Mg2Ti2C [P-3m1] by r2SCAN → bulk modulus 84 GPa